Relaxed structures from a DFT study of these cases:
- the reaction Zr(C2H5)3* + F* + C2H6(g) → Zr(C2H5)4* + HF(g) at a top Zr atom (originally bonded to 6 F; already out on the surface, 6.4 Å from its lattice site) on fluorinated monoclinic ZrO2(-111), with 18.0 F per nm²
- the reaction Zr(C2H5)4* → Zr vacancy + Zr(C2H5)4(g) at a top Zr atom (originally bonded to 6 F; already out on the surface, 6.4 Å from its lattice site) on fluorinated monoclinic ZrO2(-111), with 18.0 F per nm²
- the reaction Zr* + 4 F* → Zr vacancy + ZrF4(g) at a top Zr atom (originally bonded to 6 F; already out on the surface, 6.4 Å from its lattice site) on fluorinated monoclinic ZrO2(-111), with 18.0 F per nm²
- the reaction Zr* + 4 F* + 4 C2H6(g) → Zr vacancy + Zr(C2H5)4(g) + 4 HF(g) at a top Zr atom (originally bonded to 6 F; already out on the surface, 6.4 Å from its lattice site) on fluorinated monoclinic ZrO2(-111), with 18.0 F per nm²
- the reaction Zr(C2H5)3* + F* + Zn(C2H5)2(g) → Zr(C2H5)4* + ZnF(C2H5)(g) at a top Zr atom (originally bonded to 6 F; already out on the surface, 6.4 Å from its lattice site) on fluorinated monoclinic ZrO2(-111), with 18.0 F per nm²
- the reaction Zr* + 4 F* + 4 Zn(C2H5)2(g) → Zr vacancy + Zr(C2H5)4(g) + 4 ZnF(C2H5)(g) at a top Zr atom (originally bonded to 6 F; already out on the surface, 6.4 Å from its lattice site) on fluorinated monoclinic ZrO2(-111), with 18.0 F per nm²
- a top Zr atom (originally bonded to 6 F; already out on the surface, 6.4 Å from its lattice site) carrying 3 C2H5 (the surface has 3 F fewer) on fluorinated monoclinic ZrO2(-111), with 18.0 F per nm²
- a top Zr atom (originally bonded to 6 F; already out on the surface, 6.4 Å from its lattice site) carrying 4 C2H5 (the surface has 4 F fewer) on fluorinated monoclinic ZrO2(-111), with 18.0 F per nm²

They can include metastable forms and reference structures, such as a clean host or a free molecule. Learned potentials proposed many of the starting structures, and made any amorphous part.

A slab (C8F44H20O48Zr36), relaxed in r2SCAN+rVV10 with the first 48 atoms held:
156
Lattice="11.9703 0 0 -4.9808 11.1149 0 0 0 30" pbc="T T F"
F 9.416 1.998 6.005
F 3.769 5.708 6.004
F -1.879 9.416 6
F 6.556 1.361 6.582
F 0.907 5.067 6.582
F 7.224 8.771 6.582
F 2.499 2.951 6.812
F 8.819 6.657 6.812
F 3.168 10.36 6.813
F -0.054 2.424 6.918
F 6.268 6.127 6.92
F 0.618 9.832 6.919
F 1.662 0.015 7.116
F 7.983 3.722 7.116
F 2.332 7.427 7.116
F 10.669 0.321 7.457
F 5.018 4.027 7.457
F -0.633 7.733 7.457
Zr 9.733 2.516 7.792
Zr 4.082 6.221 7.793
Zr -1.568 9.925 7.79
O 4.276 0.652 7.855
O -1.375 4.358 7.854
O 4.945 8.062 7.856
Zr 6.382 0.217 8.083
Zr 0.73 3.923 8.081
Zr 7.05 7.628 8.082
Zr 3.832 2.529 8.253
Zr -1.818 6.235 8.253
Zr 4.502 9.94 8.254
F 8.421 0.907 8.529
F 2.77 4.612 8.528
F -2.88 8.319 8.529
Zr 0.496 0.382 8.725
Zr 6.815 4.087 8.724
Zr 1.165 7.793 8.724
F 1.828 2.098 8.913
F 8.149 5.802 8.914
F 2.499 9.507 8.915
O 5.924 2.207 8.965
O 0.273 5.912 8.964
O 6.593 9.617 8.966
O -0.662 2.122 9.224
O 5.658 5.827 9.225
O 0.008 9.533 9.225
O 8.57 3.279 9.473
O 2.92 6.984 9.473
O -2.73 10.69 9.473
O 3.842 2.948 10.2
O -1.814 6.66 10.218
O 4.529 10.387 10.202
O 6.669 0.222 10.502
O 0.995 3.945 10.531
O 7.332 7.649 10.567
O 0.221 0.296 10.836
O 6.543 3.999 10.838
O 0.898 7.71 10.841
Zr 5.578 1.999 11.087
Zr -0.144 5.747 11.163
Zr 6.231 9.435 11.15
O 4.253 0.469 11.285
Zr -0.274 2.347 11.299
O -1.397 4.142 11.341
Zr 6.029 6.065 11.347
O 4.913 7.868 11.309
Zr 0.382 9.779 11.346
Zr 2.966 7.249 11.499
O 9.746 1.743 11.645
Zr 8.607 3.564 11.558
O 4.038 5.432 11.554
O -1.567 9.149 11.598
Zr -2.687 10.982 11.558
Zr 2.758 3.832 11.746
Zr 8.461 0.147 11.77
Zr -2.852 7.568 11.828
O 1.752 1.909 12.08
O 8.075 5.621 12.075
O 2.475 9.315 12.059
O 7.298 1.943 12.332
O 1.643 5.681 12.37
O -3.969 9.4 12.383
O 4.562 2.961 12.66
O -1.16 6.578 12.746
O 5.152 10.3 12.695
F -0.196 2.657 13.404
O 5.961 6.278 13.433
O 0.467 10.15 13.412
O 2.719 0.07 13.657
O 8.739 3.713 13.669
O 3.262 7.356 13.651
O 2.438 3.731 13.895
O 8.119 0.05 13.991
O -3.272 7.411 13.953
Zr 2.144 9.244 14.136
Zr 7.731 5.46 14.19
F 0.778 7.576 14.196
Zr 1.463 1.717 14.349
O 0.173 0.12 14.365
Zr 7.777 2.128 14.539
Zr 2.085 5.738 14.46
F 6.228 8.763 14.51
F 5.667 1.393 14.624
Zr 4.569 3.383 14.561
Zr -3.572 9.473 14.632
O 6.497 3.808 14.746
Zr 5.231 10.8 14.713
F 0.154 5.243 14.817
Zr -1.265 6.958 14.841
F 9.83 1.664 14.964
O -1.54 8.969 14.974
O 4.041 5.234 15.179
Zr 4.892 7.101 15.157
Zr -0.7 10.812 15.183
F 3.945 9.145 15.263
F 3.418 1.907 15.407
F 9.372 5.537 15.53
F 6.701 6.249 15.819
F 1.134 9.788 15.798
F 0.887 2.546 15.959
F 2.577 7.047 15.971
F -2.777 10.986 15.956
F 7.942 8.733 16.339
F 7.636 1.91 16.42
F -0.466 7.034 16.569
F 5.609 10.48 16.613
F 4.601 0.252 16.966
F 5.084 7.71 16.993
H 3.252 9.305 17.602
H -4.001 10.836 17.977
H 7.455 7.092 18.153
H 8.739 0.639 18.33
H 11.092 1.425 18.309
C 3.542 9.6 18.616
H 7.092 0.138 18.653
H 5.29 5.877 18.841
Zr 5.827 9.215 18.75
C -4.608 10.848 18.888
C 3.158 11.04 18.904
C -0.229 1.112 19.134
C 6.94 7.281 19.103
H 0.534 1.893 19.239
H 3.062 8.899 19.308
C 6.111 6.081 19.537
H 6.701 5.158 19.605
H -3.95 10.545 19.713
H 7.71 7.527 19.844
H 8.27 0.174 19.959
H 11.137 1.135 20.045
H 5.662 6.24 20.521
C 5.442 9.35 20.953
H 4.783 8.486 21.132
H 4.808 10.233 21.111
H 7.244 8.479 21.831
H 7.227 10.237 21.832
C 6.597 9.352 21.951
H 6.249 9.347 22.99

A slab (C8F44H20O48Zr36), relaxed in r2SCAN+rVV10 with the first 48 atoms held:
156
Lattice="11.9703 0 0 -4.9808 11.1149 0 0 0 30" pbc="T T F"
F 9.416 1.998 6.005
F 3.769 5.708 6.004
F -1.879 9.416 6
F 6.556 1.361 6.582
F 0.907 5.067 6.582
F 7.224 8.771 6.582
F 2.499 2.951 6.812
F 8.819 6.657 6.812
F 3.168 10.36 6.813
F -0.054 2.424 6.918
F 6.268 6.127 6.92
F 0.618 9.832 6.919
F 1.662 0.015 7.116
F 7.983 3.722 7.116
F 2.332 7.427 7.116
F 10.669 0.321 7.457
F 5.018 4.027 7.457
F -0.633 7.733 7.457
Zr 9.733 2.516 7.792
Zr 4.082 6.221 7.793
Zr -1.568 9.925 7.79
O 4.276 0.652 7.855
O -1.375 4.358 7.854
O 4.945 8.062 7.856
Zr 6.382 0.217 8.083
Zr 0.73 3.923 8.081
Zr 7.05 7.628 8.082
Zr 3.832 2.529 8.253
Zr -1.818 6.235 8.253
Zr 4.502 9.94 8.254
F 8.421 0.907 8.529
F 2.77 4.612 8.528
F -2.88 8.319 8.529
Zr 0.496 0.382 8.725
Zr 6.815 4.087 8.724
Zr 1.165 7.793 8.724
F 1.828 2.098 8.913
F 8.149 5.802 8.914
F 2.499 9.507 8.915
O 5.924 2.207 8.965
O 0.273 5.912 8.964
O 6.593 9.617 8.966
O -0.662 2.122 9.224
O 5.658 5.827 9.225
O 0.008 9.533 9.225
O 8.57 3.279 9.473
O 2.92 6.984 9.473
O -2.73 10.69 9.473
O 3.838 2.94 10.2
O -1.825 6.647 10.226
O 4.552 10.401 10.193
O 6.66 0.238 10.486
O 0.999 3.946 10.534
O 7.332 7.644 10.567
O 0.231 0.294 10.836
O 6.545 4.001 10.831
O 0.869 7.685 10.831
Zr 5.577 1.991 11.078
Zr 6.228 9.426 11.139
Zr -0.144 5.747 11.166
O 4.249 0.466 11.291
Zr -0.277 2.343 11.298
Zr 6.012 6.068 11.343
O 4.916 7.868 11.343
Zr 0.395 9.762 11.337
O -1.395 4.142 11.353
Zr 2.932 7.265 11.52
O 9.753 1.753 11.63
Zr 8.61 3.559 11.553
O 4.026 5.424 11.553
O -1.575 9.136 11.586
Zr -2.679 10.969 11.551
Zr 2.758 3.834 11.742
Zr 8.449 0.148 11.771
Zr -2.849 7.558 11.838
O 2.551 9.359 11.936
O 1.756 1.9 12.097
O 8.062 5.616 12.09
O 7.292 1.95 12.33
O 1.627 5.672 12.4
O -3.973 9.389 12.397
O 4.57 2.96 12.657
O 5.179 10.318 12.692
O -1.16 6.572 12.766
F -0.201 2.63 13.418
O 5.947 6.256 13.448
O 0.44 10.159 13.385
O 2.697 0.033 13.668
O 8.756 3.7 13.67
O 3.28 7.3 13.668
O 2.454 3.722 13.897
O 8.145 0.063 13.982
O -3.277 7.399 13.986
Zr 2.111 9.208 14.048
Zr 7.73 5.438 14.192
Zr 1.462 1.698 14.34
O 0.169 0.105 14.425
F 0.771 7.513 14.353
Zr 7.804 2.11 14.533
Zr 2.085 5.706 14.484
F 6.215 8.742 14.495
F 5.69 1.379 14.633
Zr 4.587 3.35 14.552
Zr -3.563 9.471 14.623
Zr 5.21 10.76 14.68
O 6.512 3.79 14.752
F 0.16 5.209 14.89
Zr -1.273 6.931 14.87
F 9.85 1.63 15.006
O -1.546 8.945 15.001
Zr 4.883 7.066 15.125
O 4.063 5.192 15.189
F 3.93 9.107 15.236
Zr -0.679 10.785 15.187
F 3.43 1.872 15.385
F 9.353 5.5 15.544
F 6.696 6.241 15.829
F 1.112 9.763 15.781
F 0.932 2.536 15.97
F 2.657 6.966 16.032
F -2.736 10.957 15.98
F 7.655 1.91 16.43
F 7.825 8.849 16.374
F -0.597 6.989 16.659
F 5.527 10.434 16.656
F 4.642 0.265 16.97
F 5.129 7.753 17
H 3.273 9.215 17.485
H 7.816 7.115 18.004
H -3.83 10.975 17.984
H 11.11 1.379 18.195
H 8.608 0.546 18.252
H 6.943 0.075 18.454
Zr 6.048 9.162 18.521
C 3.297 9.551 18.514
C -4.534 10.858 18.81
C 2.984 10.968 18.8
H 5.733 5.866 18.859
C 7.309 7.376 18.938
C -0.305 1.049 19.078
H 0.369 1.871 19.343
H 3.07 8.793 19.254
C 6.568 6.165 19.502
H 7.219 5.288 19.596
H 8.088 7.721 19.631
H -3.943 10.56 19.689
H 8.015 0.087 19.862
H 10.948 0.954 19.9
H 6.156 6.364 20.493
C 5.354 9.199 20.66
H 4.765 8.276 20.775
H 4.647 10.018 20.834
H 7.178 8.439 21.611
C 6.45 9.244 21.731
H 7.001 10.186 21.696
H 6.035 9.153 22.74

A slab (C8F44H20O48Zr36), relaxed in r2SCAN+rVV10 with the first 48 atoms held:
156
Lattice="11.9703 0 0 -4.9808 11.1149 0 0 0 30" pbc="T T F"
F 9.416 1.998 6.005
F 3.769 5.708 6.004
F -1.879 9.416 6
F 6.556 1.361 6.582
F 0.907 5.067 6.582
F 7.224 8.771 6.582
F 2.499 2.951 6.812
F 8.819 6.657 6.812
F 3.168 10.36 6.813
F -0.054 2.424 6.918
F 6.268 6.127 6.92
F 0.618 9.832 6.919
F 1.662 0.015 7.116
F 7.983 3.722 7.116
F 2.332 7.427 7.116
F 10.669 0.321 7.457
F 5.018 4.027 7.457
F -0.633 7.733 7.457
Zr 9.733 2.516 7.792
Zr 4.082 6.221 7.793
Zr -1.568 9.925 7.79
O 4.276 0.652 7.855
O -1.375 4.358 7.854
O 4.945 8.062 7.856
Zr 6.382 0.217 8.083
Zr 0.73 3.923 8.081
Zr 7.05 7.628 8.082
Zr 3.832 2.529 8.253
Zr -1.818 6.235 8.253
Zr 4.502 9.94 8.254
F 8.421 0.907 8.529
F 2.77 4.612 8.528
F -2.88 8.319 8.529
Zr 0.496 0.382 8.725
Zr 6.815 4.087 8.724
Zr 1.165 7.793 8.724
F 1.828 2.098 8.913
F 8.149 5.802 8.914
F 2.499 9.507 8.915
O 5.924 2.207 8.965
O 0.273 5.912 8.964
O 6.593 9.617 8.966
O -0.662 2.122 9.224
O 5.658 5.827 9.225
O 0.008 9.533 9.225
O 8.57 3.279 9.473
O 2.92 6.984 9.473
O -2.73 10.69 9.473
O 3.842 2.946 10.2
O -1.816 6.658 10.219
O 4.529 10.385 10.202
O 6.668 0.223 10.5
O 0.994 3.945 10.529
O 7.331 7.648 10.567
O 0.221 0.295 10.837
O 6.542 3.999 10.838
O 0.897 7.709 10.84
Zr 5.578 2 11.085
Zr 6.231 9.434 11.149
Zr -0.144 5.746 11.162
O 4.253 0.469 11.288
Zr -0.275 2.348 11.298
O -1.398 4.141 11.343
Zr 6.028 6.065 11.347
O 4.913 7.867 11.314
Zr 0.381 9.779 11.344
O 4.037 5.431 11.549
Zr 2.965 7.247 11.498
O 9.745 1.743 11.644
Zr 8.605 3.564 11.56
O -1.568 9.148 11.595
Zr -2.687 10.98 11.558
Zr 2.758 3.833 11.748
Zr 8.459 0.147 11.769
Zr -2.852 7.565 11.829
O 1.751 1.909 12.08
O 8.072 5.62 12.079
O 2.477 9.315 12.054
O 7.297 1.944 12.332
O 1.64 5.679 12.372
O -3.968 9.398 12.383
O 4.566 2.968 12.662
O -1.159 6.576 12.747
O 5.155 10.302 12.694
F -0.197 2.656 13.405
O 5.956 6.269 13.438
O 0.465 10.149 13.408
O 3.262 7.349 13.648
O 2.716 0.071 13.656
O 8.733 3.713 13.671
O 2.438 3.729 13.897
O 8.118 0.05 13.985
O -3.275 7.406 13.953
Zr 2.14 9.243 14.131
Zr 7.726 5.459 14.196
F 0.779 7.572 14.202
Zr 1.464 1.716 14.343
O 0.175 0.118 14.369
Zr 7.774 2.123 14.541
Zr 2.087 5.736 14.461
F 6.231 8.76 14.508
F 5.665 1.39 14.619
Zr 4.571 3.382 14.563
Zr -3.573 9.47 14.634
Zr 5.232 10.799 14.707
O 6.499 3.801 14.771
F 0.156 5.246 14.836
Zr -1.268 6.957 14.843
F 9.833 1.663 14.956
O -1.54 8.968 14.961
O 4.04 5.232 15.188
Zr 4.887 7.1 15.16
F 3.948 9.144 15.242
Zr -0.701 10.81 15.181
F 3.418 1.903 15.403
F 9.37 5.535 15.534
F 6.692 6.25 15.827
F 1.129 9.787 15.794
F 0.896 2.543 15.957
F 2.593 7.052 15.97
F -2.775 10.974 15.962
F 7.957 8.71 16.336
F 7.649 1.853 16.418
F -0.479 7.054 16.575
F 5.607 10.466 16.61
F 4.603 0.255 16.963
F 5.084 7.755 16.985
H 3.274 9.486 17.487
H 11.245 1.416 18.003
H -3.947 10.678 18.075
H 7.478 7.172 18.281
H 5.353 5.797 18.536
H 8.695 0.685 18.596
C 3.477 9.631 18.554
H 7.025 0.162 18.683
Zr 5.749 9.234 18.742
C -0.178 1.163 18.916
C -4.652 10.841 18.899
H 0.634 1.896 19.002
C 3.062 11.019 19.005
H 2.949 8.838 19.095
C 6.82 7.288 19.154
C 5.998 6.028 19.391
H 6.62 5.141 19.563
H 11.116 1.344 19.757
H -4.111 10.604 19.825
H 7.47 7.5 20.013
H 3.092 11.112 20.091
H 5.347 6.125 20.262
C 5.282 9.515 20.919
H 5.169 10.605 21.01
H 3.192 9.082 21.316
H 6.27 9.273 21.342
H 4.255 7.701 21.546
C 4.182 8.785 21.669
H 4.207 8.98 22.747

A slab (C8F44H20O48Zr36, net moment 2 μB), relaxed in r2SCAN+rVV10 with the first 48 atoms held:
156
Lattice="11.9703 0 0 -4.9808 11.1149 0 0 0 30" pbc="T T F"
F 9.416 1.998 6.005
F 3.769 5.708 6.004
F -1.879 9.416 6
F 6.556 1.361 6.582
F 0.907 5.067 6.582
F 7.224 8.771 6.582
F 2.499 2.951 6.812
F 8.819 6.657 6.812
F 3.168 10.36 6.813
F -0.054 2.424 6.918
F 6.268 6.127 6.92
F 0.618 9.832 6.919
F 1.662 0.015 7.116
F 7.983 3.722 7.116
F 2.332 7.427 7.116
F 10.669 0.321 7.457
F 5.018 4.027 7.457
F -0.633 7.733 7.457
Zr 9.733 2.516 7.792
Zr 4.082 6.221 7.793
Zr -1.568 9.925 7.79
O 4.276 0.652 7.855
O -1.375 4.358 7.854
O 4.945 8.062 7.856
Zr 6.382 0.217 8.083
Zr 0.73 3.923 8.081
Zr 7.05 7.628 8.082
Zr 3.832 2.529 8.253
Zr -1.818 6.235 8.253
Zr 4.502 9.94 8.254
F 8.421 0.907 8.529
F 2.77 4.612 8.528
F -2.88 8.319 8.529
Zr 0.496 0.382 8.725
Zr 6.815 4.087 8.724
Zr 1.165 7.793 8.724
F 1.828 2.098 8.913
F 8.149 5.802 8.914
F 2.499 9.507 8.915
O 5.924 2.207 8.965
O 0.273 5.912 8.964
O 6.593 9.617 8.966
O -0.662 2.122 9.224
O 5.658 5.827 9.225
O 0.008 9.533 9.225
O 8.57 3.279 9.473
O 2.92 6.984 9.473
O -2.73 10.69 9.473
O 3.838 2.939 10.2
O -1.826 6.646 10.227
O 4.553 10.401 10.192
O 6.66 0.239 10.485
O 0.999 3.947 10.534
O 7.332 7.643 10.567
O 0.232 0.295 10.836
O 6.545 4.002 10.83
O 0.868 7.683 10.83
Zr 5.576 1.99 11.077
Zr 6.23 9.425 11.137
Zr -0.144 5.748 11.167
O 4.248 0.466 11.29
Zr -0.278 2.344 11.297
Zr 6.01 6.067 11.343
O 4.917 7.868 11.346
Zr 0.395 9.76 11.336
O -1.396 4.142 11.352
Zr 2.93 7.266 11.522
O 9.752 1.754 11.63
Zr 8.61 3.559 11.553
O 4.025 5.424 11.552
O -1.575 9.135 11.587
Zr -2.678 10.968 11.552
Zr 2.757 3.835 11.742
Zr 8.447 0.149 11.769
Zr -2.849 7.557 11.839
O 2.553 9.36 11.935
O 1.756 1.901 12.096
O 8.059 5.616 12.092
O 7.292 1.951 12.33
O 1.625 5.671 12.403
O -3.973 9.388 12.396
O 4.572 2.963 12.657
O 5.181 10.319 12.689
O -1.159 6.572 12.768
F -0.201 2.631 13.417
O 0.441 10.163 13.382
O 5.944 6.252 13.451
O 2.697 0.038 13.669
O 8.752 3.7 13.672
O 3.279 7.297 13.669
O 2.456 3.723 13.896
O 8.145 0.062 13.977
O -3.278 7.395 13.985
Zr 2.107 9.207 14.047
Zr 7.726 5.438 14.195
Zr 1.463 1.697 14.336
O 0.17 0.105 14.429
F 0.771 7.511 14.368
Zr 7.804 2.107 14.535
Zr 2.085 5.705 14.487
F 6.216 8.743 14.5
F 5.689 1.379 14.633
Zr 4.588 3.35 14.553
Zr -3.563 9.467 14.627
Zr 5.21 10.759 14.671
O 6.513 3.787 14.766
F 0.162 5.213 14.912
Zr -1.277 6.933 14.875
F 9.852 1.629 15
O -1.542 8.947 14.985
Zr 4.879 7.067 15.129
O 4.061 5.19 15.195
F 3.93 9.108 15.226
Zr -0.68 10.786 15.186
F 3.43 1.872 15.384
F 9.347 5.501 15.549
F 6.689 6.24 15.835
F 1.108 9.764 15.779
F 0.944 2.542 15.966
F 2.663 6.966 16.035
F -2.739 10.951 15.986
F 7.664 1.876 16.43
F 7.859 8.809 16.364
F -0.627 7.004 16.672
F 5.526 10.431 16.652
F 4.637 0.266 16.971
F 5.118 7.771 17.001
H 3.365 9.392 17.439
H 11.263 1.417 17.886
H 7.612 7.141 18.08
H -3.847 10.791 18.077
H 6.918 0.105 18.531
H 8.587 0.611 18.456
C 3.302 9.595 18.503
Zr 5.882 9.222 18.558
C -0.252 1.165 18.847
C -4.631 10.874 18.836
C 2.945 10.979 18.902
H 0.502 1.935 19.042
H 5.457 6.04 19.005
C 7.141 7.437 19.022
H 2.918 8.767 19.088
H 10.947 1.279 19.615
C 6.332 6.286 19.617
H 6.921 5.366 19.7
H 7.947 7.747 19.699
H -4.155 10.65 19.803
H 2.941 11.11 19.984
H 5.967 6.519 20.62
C 5.152 9.414 20.664
H 5.156 10.498 20.843
H 6.144 9.053 21.007
H 3.979 7.662 21.204
H 3.078 9.172 21.245
C 4.053 8.725 21.45
H 4.208 8.793 22.531
